First-principles data

[GGA-PBEsol] Cs2KYBr6 (space group Fm-3m), (001) biaxial strain, ε = +3.6%: calculated band gap = 4.1 eV